crystal; space group; case; theory; remark; result
LaY2Cu(110) surface; P4/mmm; 9.9 Å thick film; vdW-DF-C09; -; DOS within ~0.2 eV of E_F 1.233 states/eV per atom
CaMgV4O10; Amm2; -; CHGNet 0.3.0 (machine-learned potential); -; mean atomic volume 14 Å3/atom
SrPb2O2Cl2; C2/m; neutral strontium monovacancy (VSr), 28-site supercell, all Δμ = 0 relative to the elemental phases; HSE06; doubtful: it includes the strain energy of another functional's geometry; formation enthalpy 8.2 eV
Ti5P3; P63/mcm; neutral Ti-on-P antisite, 32-atom cell, P-rich; HSE06; doubtful: it includes the strain energy of another functional's geometry; formation enthalpy 5.7 eV
H3SeBr; R3m; -; HSE06+D3; -; "elastic tensor component C44 9.73 GPa; ν_H 0.272"
Ti2MoPd; P4/mmm; substitutional rhenium on the molybdenum site (ReMo), 1 in every 8 substituted; SevenNet-l3i5 (machine-learned potential); -; substitutional energy -0.6 eV
LaMnAl3; Pm-3m; neutral Al-on-La antisite, 40-atom cell; LDA; -; DOS within ~0.4 eV of E_F 0.416 states/eV per atom
scheelite-type ZrGeO4; -; substitutional lithium on the germanium site (LiGe), 1 in every 10 substituted; PBEsol; -; "net spin magnetization integrated over the cell 3 μ_B; largest local magnetic moment (spin contribution) 0.395 μ_B"